Computed values

compound, symmetry, case, method, result
SnZn3Se3Te, R3m, -, GGA-PBEsol, electronic DOS in a window of about ±0.2 eV centered on the Fermi energy 0.180 states/eV per atom
Ag2Al, "Cmmm, No. 65", "ε_[010] = -1%, uniaxial", rMS-RPBEl, theoretical energy band gap 0.0 eV
Ir3Al, I4/mcm, -, GGA-PBEsol, electronic DOS in a window of about ±0.2 eV centered on the Fermi energy 0.781 states/eV per atom
PbZn2Se2Te, "Immm, No. 71", -, PET-OMAD-S (machine-learned potential), lowest zone-center optical phonon frequency (negative if imaginary) -120.7 cm⁻¹
AlVSe4, "P2/m, No. 10", -, rev-vdW-DF2, atomic volume 21 Å^3/atom
ordered In0.75Ga0.25Te, "Pmmm, No. 47", -, r²SCAN, lattice parameter a 4.363 Å; b-axis length 6.143 Å; unit-cell edge length c 8.704 Å; crystallographic density D_x 6.582 g/cm³; mean nearest-neighbour (NN) spacing 3.063 Å; shortest Te–X distance (X in the first shell) 3.059 Å
Rb2NaTa3O9, P-3m1, on the lattice of K2NaTa3O9, TASK, electron effective mass 0.43 m0
HfS3, "P2_1/m, No. 11", "ε_[100] = +1.5%, uniaxial", r2SCAN+D3(BJ), E_strain 1.445 meV atom⁻¹; uniaxial normal stress (compression negative) 1.588 GPa
InSb, "Cmcm, No. 63", -0.5% (010) biaxial strain, PET-MAD-S 1.6 (machine-learned potential), E_strain 0.218 meV atom⁻¹; average in-plane stress (tensile positive) -0.307 GPa
ordered In0.5Ga0.5Bi, "I-42d, No. 122", -, GGA-PBEsol, enthalpy of formation 0.0 eV per atom
N, C2221, at 2 GPa, r2SCAN+D4, median optical transition energy E_med 11.66 eV
HgGe2O5, "P-1, No. 2", -, GW (G0W0 from HSE06), theoretical energy band gap 3.2 eV